{"compound": "Ca5Pm7Tl2Sn2N4", "space_group": "P2/m", "system": "(001) surface", "method": "r2SCAN", "surface formation energy [J/m²]": 1.0}
{"compound": "orthorhombic Cr4GdNaS8", "space_group": "Pmn21", "method": "r2SCAN", "formation energy from the elements [eV per atom]": -1.3}
{"compound": "hexagonal FeRe3B4", "space_group": "P-6m2", "method": "r2SCAN", "formation energy from the elements [eV per atom]": -0.2}
{"compound": "monoclinic Mn3SrO4", "space_group": "C2/m", "method": "r²SCAN+U", "mean atomic volume [Å3/atom]": 12}